Ag_i in β-Si3N4 (total spin moment of 0 μB in the -1 charge state and 1 μB in the -2 charge state) was studied in DD-r2SCAN (remark: one charge is never the lowest (negative U); from an extrapolated curve; such values missed their lab check), where its relaxation energy (charge -2, from the geometry of charge -1) equals 2.67 eV and its Huang Rhys factor (charge -2, from the geometry of charge -1) equals 57. Within r2SCAN, N_O in monoclinic HfO2 (oxygen site having 3 hafnium neighbours, mean distance 2.08 Å, excess of spin-up over spin-down worth 0 μB at charge +1 and 1 μB at charge 0) (remark: one charge is never the lowest (negative U); a lower electronic state was found; such values missed their lab check) is found to have a relaxation energy (charge +1, from the geometry of charge 0) of 1.49 eV. Within HISS, S on O's site next to a vacancy of O in alpha-quartz SiO2 in P3221 (net spin 1 μB at charge +1 and 0 μB at charge 0, in a metastable form at charge 0) (remark: one charge is never the lowest (negative U); such values missed their lab check) is found to have a relaxation energy (charge +1, from the geometry of charge 0) of 1.49 eV, a Huang Rhys factor (charge +1, from the geometry of charge 0) of 35, an effective phonon energy (charge +1, along the +1/0 configuration coordinate) of 36 meV, a relaxation energy (charge 0, from the geometry of charge +1) of 1.55 eV, a Huang Rhys factor (charge 0, from the geometry of charge +1) of 34 and an effective phonon energy (charge 0, along the +1/0 configuration coordinate) of 38 meV. Au_Ga in InGaZnO4 in P2/m (ordered cations, spin moment of 1 μB in the +1 charge state and 0 μB in the 0 charge state) was studied in DD-r2SCAN (remark: such values missed their lab check), where its relaxation energy (charge +1, from the geometry of charge 0) equals 0.89 eV, its Huang Rhys factor (charge +1, from the geometry of charge 0) equals 27, its effective phonon energy (charge +1, along the +1/0 configuration coordinate) equals 27 meV, its relaxation energy (charge 0, from the geometry of charge +1) equals 0.94 eV, its Huang Rhys factor (charge 0, from the geometry of charge +1) equals 26 and its effective phonon energy (charge 0, along the +1/0 configuration coordinate) equals 31 meV. Within r2SCAN, the Ga_Si-C_i associate in diamond cubic Si (μ_tot(q = 0) = 1 μB, μ_tot(q = -1) = 0 μB, q = -1 in a metastable atomic configuration) (remark: such values missed their lab check) is found to have a relaxation energy (charge 0, from the geometry of charge -1) of 0.06 eV, a Huang Rhys factor (charge 0, from the geometry of charge -1) of 1.8, an effective phonon energy (charge 0, along the 0/-1 configuration coordinate) of 33 meV, a relaxation energy (charge -1, from the geometry of charge 0) of 0.06 eV, a Huang Rhys factor (charge -1, from the geometry of charge 0) of 1.7 and an effective phonon energy (charge -1, along the 0/-1 configuration coordinate) of 33 meV. Ge_N in wurtzite AlN (total spin moment of 3 μB in the +2 charge state and 2 μB in the +1 charge state) was studied in HISS (remark: such values missed their lab check), where its relaxation energy (charge +2, from the geometry of charge +1) equals 0.79 eV, its Huang Rhys factor (charge +2, from the geometry of charge +1) equals 16, its effective phonon energy (charge +2, along the +2/+1 configuration coordinate) equals 40 meV, its relaxation energy (charge +1, from the geometry of charge +2) equals 0.83 eV, its Huang Rhys factor (charge +1, from the geometry of charge +2) equals 17 and its effective phonon energy (charge +1, along the +2/+1 configuration coordinate) equals 41 meV. The Ge_Ga-H_i associate in wurtzite GaN in P63mc (μ_tot(q = +1) = 1 μB, μ_tot(q = 0) = 0 μB, q = +1 in a metastable atomic configuration) was studied in r2SCAN (remark: one charge is never the lowest (negative U); the pair isn't bound at some charges; such values missed their lab check), where its relaxation energy (charge +1, from the geometry of charge 0) equals 0.85 eV, its Huang Rhys factor (charge +1, from the geometry of charge 0) equals 22, its effective phonon energy (charge +1, along the +1/0 configuration coordinate) equals 35 meV, its relaxation energy (charge 0, from the geometry of charge +1) equals 1.13 eV, its Huang Rhys factor (charge 0, from the geometry of charge +1) equals 22 and its effective phonon energy (charge 0, along the +1/0 configuration coordinate) equals 48 meV. N_i in 4H-SiC (μ_tot(q = 0) = 1 μB, μ_tot(q = -1) = 0 μB, q = -1 in a metastable atomic configuration) was studied in r2SCAN (remark: such values missed their lab check), where its relaxation energy (charge 0, from the geometry of charge -1) equals 1.02 eV, its Huang Rhys factor (charge 0, from the geometry of charge -1) equals 22, its effective phonon energy (charge 0, along the 0/-1 configuration coordinate) equals 43 meV, its relaxation energy (charge -1, from the geometry of charge 0) equals 0.67 eV, its Huang Rhys factor (charge -1, from the geometry of charge 0) equals 12 and its effective phonon energy (charge -1, along the 0/-1 configuration coordinate) equals 51 meV. Within HSE06, C_i in monoclinic Ga2O3 (total spin moment of 0 μB in the +4 charge state and 1 μB in the +3 charge state) (remark: one charge is never the lowest (negative U); from an extrapolated curve; such values missed their lab check) is found to have a relaxation energy (charge +3, from the geometry of charge +4) of 2.10 eV and a Huang Rhys factor (charge +3, from the geometry of charge +4) of 42. Mn_Ga in ZB GaAs (total spin moment of 4 μB in the 0 charge state and 5 μB in the -1 charge state) was studied in DD-r2SCAN (remark: depends on the cell's size; such values missed their lab check), where its relaxation energy (charge 0, from the geometry of charge -1) equals 0.04 eV, its Huang Rhys factor (charge 0, from the geometry of charge -1) equals 2.3, its effective phonon energy (charge 0, along the 0/-1 configuration coordinate) equals 14 meV, its relaxation energy (charge -1, from the geometry of charge 0) equals 0.05 eV, its Huang Rhys factor (charge -1, from the geometry of charge 0) equals 2.5 and its effective phonon energy (charge -1, along the 0/-1 configuration coordinate) equals 16 meV. S_O in corundum (Al2O3) (total spin moment of 0 μB in the +2 charge state and 1 μB in the +1 charge state) was studied in DD-r2SCAN (remark: one charge is never the lowest (negative U); a lower electronic state was found; such values missed their lab check), where its relaxation energy (charge +2, from the geometry of charge +1) equals 2.74 eV and its relaxation energy (charge +1, from the geometry of charge +2) equals 3.66 eV.